Task: estimate the r²SCAN+rVV10 result for the Au$_2$PdRb$_2$(010) surface in Cmce, orthorhombic (slab: large).
Answer: ΔE$_{ads}$ of hydrogen calculated with this attempt's density functional -0.06 eV